DFT results

compound; symmetry; case; method; result
Pd3WSe5; #146; -; SOGGA; density of electronic states g(E) within roughly 0.2 eV on either side of the Fermi level 0.458 states/eV per atom
BaHfBi2; R-3m; +2% biaxial strain in the (0001) plane; DFT (PBEsol); "density of electronic states g(E) within roughly 0.2 eV on either side of the Fermi level 0.251 states/eV per atom; average Fermi velocity 5.484 10⁵ m/s; strain energy 4.833 meV/atom; ⟨σ_∥⟩ (tension positive) 1.145 GPa"
BaLuCu2Ge2; #164; -; HSE06 hybrid DFT; density of electronic states g(E) within roughly 0.2 eV on either side of the Fermi level 0.328 states/eV per atom
Sc3N2; P-3m1; +1.5% biaxial strain in the (0001) plane; WC; density of electronic states g(E) within roughly 0.2 eV on either side of the Fermi level 0.325 states/eV per atom